First-principles data

crystal  system  functional  remark  Zr 3d5/2 binding energy shift relative to the substrate peak [eV]
bare monoclinic ZrO2(-111)  surface Zr atom (bonded to 6 O, and to Cl of the adsorbate; 1.3 Å below the adsorbate-free surface's top heavy atom; one of 4 alike) beside reacted WCl6 (split into Cl5W (on O and Zr) and Cl (on Zr)), coverage 0.75 per nm²  HSE06 ΔSCF on r2SCAN+rVV10 geometries  its lab check passed, but had no case like this; other products may be lower; less sure for a transition metal in a compound  0.01